DFT results

Ga4In3PAs6 (Cm, no. 8), substitutional zinc on the gallium site (site 3 of 4), 1/12 substitution; MS1 (remark: doubtful: it includes the strain energy of another functional's geometry); substitution energy: 0.76 eV
CuCo8Hf3 (R3m, no. 160), neutral cobalt vacancy (site 4 of 4), 36-atom simulation cell; DFT-r2SCAN; density of states N(E) averaged over approximately EF ± 0.4 eV: 0.830 states/eV per atom; spin polarization around the Fermi energy: -44.85 %; net spin magnetisation per cell: 28.56 μB; maximum spin magnetic moment on a single atom: 1.694 μB
Hg4BeTe5(010) surface (Cm, no. 8), 8.9 Å slab; DFT-r2SCAN; IP: 5.21 eV
ThZrTiO6 (Cm); DFT-r2SCAN; harmonic mean of the directional hole effective masses: 1.588 m₀; maximum phonon frequency at Γ (simulation cell): 744.0 cm-1; ΔE_mix vs. C2/m ThTi2O6 and C2/m ThZr2O6: 12.95 meV/atom